Computed values

crystal & symmetry & method & distance to the next valence band [eV] \\
\hline
MgO & R$\bar{3}$m, rhombohedral & DFT (r2SCAN) & 0.00 \\
CuCoHfS$_4$ & Imma, orthorhombic & DFT (r2SCAN) & 0.00 \\
CsNH$_2$SO$_3$ & P2$_1$/c, monoclinic & DFT (r2SCAN) & 0.00 \\
C16H24CdN8O8 & P-1 & r2SCAN+rVV10 & 0.07 \\
AlSiPS & P3m1, trigonal & r2SCAN+rVV10 & 0.99 \\
Fr$_2$Li$_3$Br$_5$ & C2/m, monoclinic & r2SCAN+rVV10 & 0.11 \\
elpasolite-type (NH$_4$)$_2$NaInF$_6$ & - & DFT (r2SCAN) & 0.00 \\
Rb3Bi2Cl6F3 & P-3m1 & r2SCAN+rVV10 & 0.78 \\
TlLaCr$_2$O$_8$ & P4/nnc, tetragonal & DFT (r2SCAN) & 0.00 \\
RbIrTe$_2$ & R$\bar{3}$m, rhombohedral & r2SCAN+rVV10 & 0.10 \\
BaNiH6 & R-3m & DFT (r2SCAN) & 0.15 \\
SrBiGaS$_4$ & P2$_1$/m, monoclinic & r2SCAN+rVV10 & 0.22 \\
RbTmS$_2$ & R$\bar{3}$m, rhombohedral & r2SCAN+rVV10 & 0.00 \\
Sr$_2$I$_3$Br & C2/m, monoclinic & r2SCAN+rVV10 & 0.02 \\
CePaAsN2 & I4mm & DFT (r2SCAN) & 0.00 \\
CsPbScF$_6$ & P312, trigonal & DFT (r2SCAN) & 1.42 \\
C$_8$H$_9$NO$_2$ & P2$_1$/c, monoclinic & r2SCAN+rVV10 & 0.00 \\
ThOsH$_6$ & R$\bar{3}$m, rhombohedral & DFT (r2SCAN) & 0.29 \\
(ClF$_2$)(BF$_4$) & P2$_1$/c, monoclinic & r2SCAN+rVV10 & 0.00 \\
PbCl2-type ThS$_2$ & - & DFT (r2SCAN) & 0.05 \\
SnICl & Pnma, orthorhombic & r2SCAN+rVV10 & 0.00 \\
LiV$_2$O$_6$H & C2/c, monoclinic & DFT (r2SCAN) & 0.00 \\
AgPdInO$_4$ & Imma, orthorhombic & DFT (r2SCAN) & 0.19 \\
Sr$_3$PbBr$_8$ & C222, orthorhombic & r2SCAN+rVV10 & 0.49 \\